PBEsol on r2SCAN geometries run on niobium nitride NbN in P-6m2, hexagonal, chromium diffusing interstitially (remark: not checked against measurements) finished: barrier to long-range 3D migration = 2.92 eV, transition-state solution energy of Cr, highest saddle, vs. elemental bulk Cr = 10.50 eV
optB86b-vdW on r2SCAN geometries run on titanium tantalum nitride TiTaN2 in I4_1/amd, tetragonal, tin diffusing interstitially, alloy with an ordered atomic arrangement (remark: not checked against measurements) finished: E_m along [100] = 1.61 eV, barrier to long-range 3D migration = 1.77 eV, transition-state solution energy of Sn, highest saddle, vs. elemental bulk Sn = 14.55 eV, energy of the true interstitial relative to the lowest-energy configuration, in which it occupies a host site = 0.37 eV, migration barrier for purely interstitial diffusion, without occupying a host lattice site = 1.84 eV
r2SCAN run on tantalum silicide TaSi2 in P6_222, hexagonal, vacancy-mediated migration of iridium, occupying the Ta lattice site, associated with a missing Ta atom (remark: not checked against measurements; an upper bound; a lower path may be missing; activation energies built on it missed their lab check) finished: barrier to long-range 3D migration = 6.01 eV, highest saddle-point energy for solute jumps, relative to the most stable solute–vacancy pair = 4.46 eV
optB86b-vdW on r2SCAN geometries run on rhodium silicide RhSi in Pnma, orthorhombic, vacancy-mediated migration of chromium, replacing rhodium, paired with a rhodium vacancy, b the shortest and c the longest axis (remark: not checked against measurements; an upper bound; activation energies built on it missed their lab check) finished: E_m along [010] = 2.78 eV, upper bound on E_m for in-plane migration in (001) = 2.94 eV, upper bound on the 3D migration barrier = 3.31 eV, highest saddle-point energy for solute jumps, relative to the most stable solute–vacancy pair = 2.20 eV
RPBE on r2SCAN geometries run on IrSi in Pnma, Si migration by the vacancy mechanism, self-diffusion, axes b < a < c (remark: not checked against measurements; activation energies built on it missed their lab check) finished: E_m along [010] = 1.07 eV, upper bound on the 3D migration barrier = 1.37 eV
PBEsol run on diffusion of the pair of substitutional S and a vacancy on Al sites along the Σ5 (310)[001] symmetric tilt grain boundary in θ-CuAl2 (remark: not checked against measurements) finished: E_m along [001] = 1.53 eV
r2SCAN run on Os in P6_3/mmc, hexagonal, vacancy-mediated migration of beryllium, occupying the Os lattice site, associated with a missing Os atom (remark: not checked against measurements) finished: barrier to long-range 3D migration = 2.44 eV, highest saddle-point energy for solute jumps, relative to the most stable solute–vacancy pair = 0.48 eV, solute–vacancy binding energy (positive = attractive) = 0.29 eV
r2SCAN run on Hf in P6_3/mmc, hexagonal, iron diffusing interstitially (remark: not checked against measurements; activation energies built on it missed their lab check) finished: E_m along [001] = 0.12 eV, barrier to long-range 3D migration = 0.39 eV